Calculated properties

Formula, System, Method, Remark, Activation barrier from the adsorbed reactant [eV]
the reaction AlH2I* → AlHI* + H* on Al-terminated γ-TiAl(110), -, optB88-vdW//rev-vdW-DF2, the same calculation in rev-vdW-DF2 missed its lab check; a bond is so stretched that an adsorbate may be little more than its pieces, 0.17
cyclo[CH(O)CH₂CH₂CHCHCH]* → chd* + O* on Ru(101̄1), "chd: 1,3-cyclohexadiene", RPBE//rev-vdW-DF2, -, 0.52